DFT results

(11-20) ordered Hg0.5Zn0.5S0.5Se0.5 surface (P3m1, #156), 6.0 Å slab by HSEsol → theoretical Eg 2.47 eV
(100) ordered AlSe0.5S0.5 surface (Pmn2_1, #31), 7.5 Å slab by DFT-PBE → IP 5.27 eV
HfZr2TiO8 (P-42m) by DFT-HSE06 → theoretical Eg 5.07 eV
titanium monosilicide, thin film exposing the (100) face, thickness ≈ 7 Å, Hf substituted for the outermost Ti by DFT-PBE → density of electronic states g(E) within roughly 0.2 eV on either side of the Fermi level 0.506 states/eV per atom
TiSnSe4 (P2/m, #10), 2D slab, 1-layer by DFT-r2SCAN → density of electronic states g(E) within roughly 0.2 eV on either side of the Fermi level 0.184 states/eV per atom
(001) HfTa2Si6 surface (C222, #21), 19.9 Å slab by DFT-r2SCAN → density of electronic states g(E) within roughly 0.2 eV on either side of the Fermi level 0.383 states/eV per atom
copper gallium selenide (P3m1, #156), tin dopant on a gallium site (Sn(Ga)), substituted fraction x = 1/9 by PET-OMat-S (machine-learned potential) → energy of substitution 0.81 eV
La2Pd2Cd (P4/mbm), neutral Pd interstitial, 30-atom cell by DFT-PBEsol → maximum host-atom displacement 0.567 Å